Calculated properties

Ba₃SrSn₃Si (barium strontium tin silicide) in Pmn2₁ was studied in r2SCAN meta-GGA, where its formation energy equals -0.72 eV per atom.
Within r2SCAN+rVV10, rubidium dibromoiodate in I4/mcm is found to have a formation energy of -1.01 eV per atom.
Within r2SCAN+rVV10, the Sc-Zr-Tc compound ScZrTc in I4mm is found to have a formation energy of -0.24 eV per atom.
Lu₃ScPb₂Te₂ (lutetium scandium lead telluride) in R3m was studied in r2SCAN meta-GGA, where its formation energy equals -0.97 eV per atom.
double perovskite GeLa₂MgO₆ was studied in r2SCAN meta-GGA, where its formation energy equals -3.12 eV per atom.
Nb₄CoGe (niobium cobalt germanide) in I422 was studied in r2SCAN meta-GGA, where its formation energy equals -0.29 eV per atom.
PbNbS2 in P63/mmc was studied in r2SCAN+rVV10, where its formation energy equals -1.06 eV per atom.
Within r2SCAN meta-GGA, BaCo6Ni6B6 in R-3m is found to have a formation energy of -0.21 eV per atom.